Calculated properties

With scalar-relativistic CCSD(T), we obtain for an isolated neutral Cu–Ta atom pair (head-on approach along the lowest potential curve found, at the stated c.m. energy) (remark: not checked against measurements; lacks spin-orbit coupling, which matters here; less sure, as one determinant describes the pair poorly) a distance of closest approach (at 30 eV) of 1.317 Å and a distance of closest approach (at 100 eV) of 1.071 Å.
With HSE06 on r2SCAN+rVV10 geometries, we obtain for anatase TiO2 co-doped with 2 La on Ti and 2 Cl on O sites per 8 formula units (lowest-energy config. found, stress σ = 0) (remark: the same calculation in r2SCAN+rVV10 missed its lab check; the rutile cell is probably only metastable; the rutile cell is partly reconstructed; the anatase cell is probably only metastable; the anatase cell is partly reconstructed; these methods wrongly put other TiO2 phases below rutile) an energy relative to the rutile phase of -1.8 meV per formula unit.
Calculations on polar o-HfO2 with 37.5% of the cations replaced by Ce (fully relaxed, one Hf20Ce12O64 SQS, uniform switching through the tetragonal P4_2/nmc structure) with r2SCAN+rVV10 (remark: the polar phase is strongly distorted) yield a volume per cation site (at the transition state) of 35.92 Å³ and a calculated band gap (at the transition state) of 2.26 eV.
Calculations on the gas-phase dissociative ionization e⁻ + GeH2(OMe) → GeH(OMe)⁺ + H + 2 e⁻ with r2SCAN-D4//ωB97X-D3(BJ) (remark: not checked against measurements) yield a thermochemical threshold energy at 0 K of 10.49 eV.
With r2SCAN+rVV10, we obtain for monoclinic (P21/c) HfO2 with Sc on 6.25% of the cation sites and compensating vacancies on 1.56% of the O sites (clamped to the polar phase's (111) plane at +3% biaxial strain, in its own lowest orientation, one quasi-random Hf30Sc2O63 cell) (remark: not checked against measurements) a mean static permittivity (at fixed strain) of 18.3, a static permittivity normal to the film (at fixed strain, with its long axis at about 55° to the film's normal, its twofold axis at about 55° to the film's normal and the normal within its obtuse angle) of 18.4, a mean optical permittivity of 4.65, a lowest principal static permittivity (at fixed strain) of 15.3, a middle principal static permittivity (at fixed strain) of 18.9 and a highest principal static permittivity (at fixed strain) of 20.8.
Calculations on AlF2I(a) → AlF2(a) + I(a) on the Al-terminated (110) face of Al3Ti with r2SCAN+rVV10//rev-vdW-DF2 (remark: this method puts whole depositions too far uphill) yield a reaction energy (each species adsorbed separately) of 0.29 eV.
With transition-state theory on rev-vdW-DF2//r2SCAN+rVV10, we obtain for the reaction Cl* + H* → HCl(g) (recombinative desorption; both atoms leave one Si atom) with both atoms from the first of two neighbouring top atoms that aren't dimerised (SiH-Cl and SiH-H) on hydrogen-passivated (2×1) reconstruction of the silicon (001) surface, outside the reaction site (2.36 nm² surface cell) (remark: r2SCAN+rVV10 missed its lab check on barriers) a log10 of the rate constant of crossing the barrier in s⁻¹ (400 °C) of -3.8, a log10 of the rate constant of crossing the barrier in s⁻¹ (600 °C) of 0.3, a log10 of the rate constant of crossing the barrier in s⁻¹ (800 °C) of 2.8 and a log10 of the rate constant of crossing the barrier in s⁻¹ (1000 °C) of 4.6.
With HSE06 (partly with r2SCAN force constants) + T-matrix and Boltzmann transport, we obtain for As on Ga's site in ZnInGaO4 [R3m] (ordered model, charge +2, no free-carrier scattering, 1e20 defects/cm³, averaged over directions) (remark: the same calculation in r2SCAN missed its lab check on dopants that give free carriers; the defect's scattering is probably a little low; the real, disordered material conducts heat much less well) a lattice thermal conductivity at 200 K of 37.8 W/(m K), a lattice thermal conductivity at 400 K of 16.3 W/(m K) and a lattice thermal conductivity at 600 K of 10.5 W/(m K).
With HSE06 on r2SCAN+rVV10 geometries, we obtain for Zr_Hf at the 180° domain wall on (010) in polar orthorhombic HfO2 (space group Pca2_1) (with the tetragonal pattern reversed and the polar layers in register, which is locally Pbca, at +1% biaxial strain across the polar axis, charge 0, defect at (0, 0, 0) of the non-polar parent's cell, one defect per 53 Å² of wall, wall moving with oxygen crossing the cation plane) (remark: not checked against measurements) a barrier for the wall to step through the defect (easier direction) of 0.973 eV, a barrier for the wall to step through the defect (harder direction) of 0.976 eV, a highest overall climb for the wall to pass the defect (easier direction) of 0.977 eV, a highest overall climb for the wall to pass the defect (harder direction) of 0.977 eV and a barrier for the same area of wall without the defect of 0.973 eV.
With r2SCAN+rVV10, we obtain for an m-ZrO2 (100) slab in vacuum (P21/c, 6 cation layers) (biaxially strained by -3%, no adsorbates) (remark: not checked against measurements; the k-mesh can miss a band edge) an electron affinity (from the bulk band edge, mean of both faces) of 3.28 eV.
With HSE06 ΔSCF on r2SCAN+rVV10 geometries, we obtain for an In atom (bonded to 3 Cl, and to O of the surface) of intact adsorbed InCl3 on α-cristobalite SiO2(101) surface with 4.9 single silanol groups per nm² (surface concentration Γ = 0.61 nm⁻²) (remark: not checked against measurements) a core-level In 3d5/2 binding-energy shift (relative to In bonded to 3 Cl in gaseous InCl3) of -1.45 eV.
Calculations on thermal ALD of Rh on Rh(111) from [RhCl(CO)2]2, then O3 (doses: 10 Pa for 2 s then 100 Pa for 10 s, with 5 s purges) with a mean-field microkinetic model on optB88-vdW//rev-vdW-DF2 (worse than guessing on published processes) (remark: this model missed its lab check; the model has no sink for the precursor's carbon, so any that stays limits growth; self-limited growth) yield a net Rh growth per cycle (200 °C) of 2.8 atoms/nm².
Calculations on gaseous Si(vinyl) (name: vinylsilicon) with binary-encounter-Bethe (BEB) theory on Hartree-Fock orbitals with an ωB97M-V threshold (remark: not checked against measurements) yield a peak total electron-impact ionization cross section of 8.99 Å² and an electron energy at the peak of the ionization cross section of 60 eV.
Calculations on an O atom (neighbours Zn at 2.00 Å (which has 4 O), Zn at 2.19 Å (5 O), In at 2.19 Å (6 O), In at 2.21 Å (6 O)) in amorphous InGaZnO_x (In/Ga/Zn molar ratio 5/1/6) (defect-free, melt-quenched sample 3, broadened by 1 eV, energy scale aligned to the experimental peak of ZnO) with r2SCAN with a full core hole (remark: not checked against measurements; a learned potential made the glass) yield a peak cross-section of the O K-edge absorption (1st of 2 peaks) of 0.83 Mb and a peak cross-section of the O K-edge absorption (2nd of 2 peaks) of 1.17 Mb.
Calculations on the reaction O-H* + MoO2Cl2 → O-MoO2Cl* + HCl at a full inhibitor layer of butylphosphonic acid (bound by BuPO3H2 + OH* → PC4H10O3* + H2O; 5.4 per nm²), less one molecule per cell, on amorphous Al2O3 surface bearing 7.2 OH groups per nm² (1.11 nm² surface unit cell, gas-phase pressure of 10 Pa) with transition-state theory on HSE06-D3(BJ)//r2SCAN+rVV10 (remark: not checked against measurements; a higher saddle may lie on the way; one patch of a glass that a learned potential made; the reference layer relaxed to a lower form; the slab has a lower form; with estimated vibrations) yield a log10 of the net rate per site in s⁻¹, ignoring competing reactions (250 °C) of 1.3, a log10 of the net rate per site in s⁻¹, ignoring competing reactions (400 °C) of 0.7 and a log10 of the net rate per site in s⁻¹, ignoring competing reactions (550 °C) of 0.4.
With HSE06, we obtain for a •Si≡O_3 centre near the Si(001)/SiO2 interface (model 3) (3.6 Å into the amorphous SiO2 from interface 2, total charge 0, reaction: Si• + HF → Si-F + H) (remark: one path at one site in one model; the released atom ends up bonded, not free; more than one step, with one saddle converged; not checked against measurements) a forward barrier of 1.10 eV.
Calculations on H3PO4-mediated water attack that cleaves the Si–O bond of Si(CH3)(OH)2-OSiH3 (a molecular model of a low-κ organosilicate) in aqueous solution (3 added explicit waters, c(etchant) = 1 mol/L, along the associative path) with LC-ωPBE-D3(BJ)/SMD//B3LYP-D4 (remark: this method missed its lab check; the change with temperature is unreliable) yield a log10 of the Eyring rate per bond in s⁻¹ (80 °C, 1 mol/L of etchant) of -2.1 and a log10 of the Eyring rate per bond in s⁻¹ (160 °C, 1 mol/L of etchant) of -1.1.
With transition-state theory on optB88-vdW//r2SCAN+rVV10, we obtain for the reaction HfCp(NMe2)3 → C11H22HfN3* + H* (by C-H scission; HfCp(NMe2)3 = (cyclopentadienyl)tris(dimethylamido)hafnium) at a full inhibitor layer of pyridine (bound by pyridine → C5H4N* + ½ H2; 4.7 per nm²) on pristine Cu(111) (1.48 nm² surface unit cell, gas-phase pressure of 10 Pa) (remark: not checked against measurements; the inhibitors move aside, over an unknown barrier; with estimated vibrations) a Arrhenius activation energy of the reaction from the adsorbed state (250 °C) of 2.63 eV, a log10 of the rate constant of the reaction from the adsorbed state in s⁻¹ (250 °C) of -12.6 and a log10 of the reaction probability per collision (250 °C) of -24.9.
Calculations on a Cl atom (no bond to the surface; accepting an H bond from N, accepting 2 H bonds from O) of reacted SiCl4 (split into Cl3Si (on O) and Cl (with no bond to the surface)) on AlN(10-10), with one OH on each top Al and one H on each top N (coverage 1.08 per nm²) with r2SCAN+rVV10 (remark: the surface is metastable, as it has a lower form; other products may be lower) yield a hydrogen-bond length from H to its acceptor (accepted from N) of 2.16 Å, a shortest hydrogen-bond length from H to its acceptor (accepted from O) of 1.89 Å and a height above the adsorbate-free surface's top heavy atom of 1.2 Å.
With r²SCAN, we obtain for Sr substituting for Hf in o-hafnia [Pca21] (lowest-energy configuration for each charge state) (remark: not checked against measurements) a lowest principal value of the elastic dipole (positive if it expands the crystal) (charge -2, Fermi level at the valence band top) of 15.2 eV, a middle principal value of the elastic dipole (positive if it expands the crystal) (charge -2, Fermi level at the valence band top) of 21.0 eV and a highest principal value of the elastic dipole (positive if it expands the crystal) (charge -2, Fermi level at the valence band top) of 27.0 eV.
With HSE06, we obtain for interstitial Mg in C [Fd-3m] (remark: the carriers may be the host's own; a lower state may be missing; a further charge may be stable; this method missed its lab check) a highest stable charge of 2 e and a lowest stable charge of 0.00 e.
With scalar-relativistic r2SCAN, we obtain for an isolated neutral Zn–Os atom pair (different orbitals for different spins, lowest state found) a net number of unpaired spins (2.4 Å apart) of 4.
Calculations on an isolated neutral K–Ba atom pair (lowest-energy electronic state found) with scalar-relativistic r2SCAN yield a highest occupied orbital energy (2 Å apart) of -2.05 eV, a highest occupied orbital energy (2.2 Å apart) of -2.23 eV, a highest occupied orbital energy (2.4 Å apart) of -2.41 eV, a highest occupied orbital energy (2.6 Å apart) of -2.51 eV, a highest occupied orbital energy (2.8 Å apart) of -2.51 eV and a highest occupied orbital energy (3 Å apart) of -2.43 eV.
With PW6B95-D3(BJ)//ωB97X-D3(BJ), we obtain for the reactant complex of the gas-phase reaction CH3CH2OH + Si(OH)3(Si(OH)3) → SiH(OH)3 + Si(OH)3(OCH2CH3) (singlet; second reactant: a molecular model of an oxygen vacancy, which is an Si-Si bond; surface modeled: silica) (remark: not checked against measurements) an enthalpy at 298 K relative to the separated reactants of -43.1 kJ/mol.
Calculations on 1T-RhTe2 [P-3m1] with RPBE + Boltzmann transport with electron-phonon scattering (remark: the same calculation in r2SCAN missed its lab check; without dispersion, so weakly bound layers or chains may lie too far apart) yield a phonon-limited resistivity at 295 K (along a) of 38.5 μΩ cm, a phonon-limited resistivity at 295 K (along c) of 83.9 μΩ cm, a phonon-limited resistivity at 295 K (from the conductivity's mean over directions) of 46.9 μΩ cm and an electron mean free path at 295 K, as ρλ over the phonon-limited resistivity of 3.23 nm.
With HSE06 (partly with r2SCAN force constants) + T-matrix and Boltzmann transport, we obtain for Na substituting for Ga in zinc-blende gallium phosphide [F-43m] (charge state -2, free-carrier scattering neglected, defect concentration 1 × 10²⁰ cm⁻³) (remark: the same calculation in r2SCAN missed its lab check on dopants that give free carriers; the defect's scattering is probably a little low) a lattice thermal conductivity at 200 K of 50.5 W/(m K), a lattice thermal conductivity at 400 K of 28.6 W/(m K) and a lattice thermal conductivity at 600 K of 20.6 W/(m K).
Calculations on Zn/Zr co-substituted wurtzite AlN with cation-site fractions of 12.5% Zn and 12.5% Zr (fully relaxed Al36Zn6Zr6N48 supercell, one special quasi-random structure) with GGA-PBEsol (remark: the same calculation in r2SCAN+rVV10 missed its lab check) yield an optical permittivity perpendicular to c of 5.43 and an optical permittivity along c of 5.74.
With scalar-relativistic r2SCAN, we obtain for an isolated neutral Ne–Co atom pair (different orbitals for different spins, lowest state found) an expectation value of S² (1 Å apart) of 0.76, an expectation value of S² (1.1 Å apart) of 0.78, an expectation value of S² (1.2 Å apart) of 0.80, an expectation value of S² (1.3 Å apart) of 0.88, an expectation value of S² (1.4 Å apart) of 1.06 and an expectation value of S² (1.5 Å apart) of 3.76.
Calculations on an unsupported (111) film with a thickness of 0.44 nm, made of iridium (Ir) [Fm-3m] (2 monolayers, 300 K, transport along [10-1]) with r²SCAN (remark: not checked against measurements) yield a ballistic conductance per width of 12.3 G₀/nm, a ballistic conductance per cross-sectional area of 2.15 ×10¹⁵ S/m², a ratio to the bulk's ballistic conductance per area of 1.07 and a ratio to the bulk's conductivity (at the same constant relaxation time) of 0.726.
Calculations on H2O2 adsorbed on bare TiN(100) (coverage 0.86 per nm², intact) with r2SCAN+rVV10 (remark: at best metastable, as a reacted form is lower in r2SCAN+rVV10) yield a shortest bond from adsorbate O to surface Ti of 2.26 Å, a shortest hydrogen bond (O-H···N, from the adsorbate's H to the acceptor) of 1.81 Å, a largest change in O-H bond length on adsorption of 0.033 Å and a largest change in O-O bond length on adsorption of 0.010 Å.
Calculations on Pd4SrB [Pnma] (b is the shortest and c the longest lattice vector) with r²SCAN yield a lattice constant a of 6.088 Å, a lattice constant b of 5.531 Å and a lattice constant c of 11.906 Å.
Calculations on the S-F pair (S_N–F_i) in hexagonal gallium nitride (charge 0, atom: Ga with 3 N at 1.92 to 1.93 Å and 1 S at 2.28 Å, 2.3 Å from the defect) with r2SCAN ΔSCF (remark: such values missed their lab check, which had only other elements) yield a core-level Ga 2p binding-energy shift (relative to the perfect crystal) of 0.33 eV, an initial-state part of the Ga 2p shift (relative to the perfect crystal) of 0.45 eV and a final-state (screening) part of the Ga 2p shift (relative to the perfect crystal) of -0.12 eV.